Compound, Symmetry, System, Functional, Result
Ba2SrS3, Immm, electrons, HSE06 + SOC, Seebeck coefficient at 600 K (doping 1e+18 per cm³) -588 μV/K; Seebeck coefficient at 600 K (doping 1e+19 per cm³) -391 μV/K; Seebeck coefficient at 600 K (doping 1e+20 per cm³) -201 μV/K; Seebeck coefficient at 600 K (doping 1e+21 per cm³) -62 μV/K
Co3LaO6, C2/m, calculated at 300 K, r²SCAN+U, median free path (heat carriers) 34 nm; median speed (heat carriers) 4.1 km/s; median lifetime (heat carriers) 7.7 ps